Simulation summary

With HISS, we obtain for As replacing N in 2H-aluminium nitride (spin state with total moment 1 μB for defect charge +1 and 0 μB for defect charge 0) (remark: such values missed their lab check) an E(q = +1, R$_{eq}$ of q = 0) − E(q = +1, R$_{eq}$ of q = +1) of 0.82 eV, a Huang-Rhys parameter for charge state +1, from the relaxed geometry of charge state 0 of 16, an effective phonon frequency ħΩ for charge state +1 in the +1/0 configuration coordinate diagram of 42 meV, an E(q = 0, R$_{eq}$ of q = +1) − E(q = 0, R$_{eq}$ of q = 0) of 0.96 eV, a Huang-Rhys parameter for charge state 0, from the relaxed geometry of charge state +1 of 16 and an effective phonon frequency ħΩ for charge state 0 in the +1/0 configuration coordinate diagram of 53 meV. With PBEsol, we obtain for adsorbed atomic B on the (0001) surface of Ru (space group P63/mmc) (unreconstructed, with the A step (close-packed, with a square microfacet), on the vicinal (01-19) surface with terraces 10.5 Å wide on average, between A and B steps in turn, one B per 8.1 Å of step) (remark: the same calculation in r2SCAN+rVV10 missed its lab check) a step-edge binding energy E$_b$ (most favourable terrace site to most favourable step site, positive for attraction to the step) of 0.83 eV, a change in step energy per unit length on moving B from the terrace to the step of -103 meV/Å, a base-10 logarithm of the occupation of the most favourable step site relative to the most favourable terrace site (dilute Boltzmann approximation, 25 °C) of 14.0, a base-10 logarithm of the occupation of the most favourable step site relative to the most favourable terrace site (dilute Boltzmann approximation, 200 °C) of 8.8 and a base-10 logarithm of the occupation of the most favourable step site relative to the most favourable terrace site (dilute Boltzmann approximation, 400 °C) of 6.2.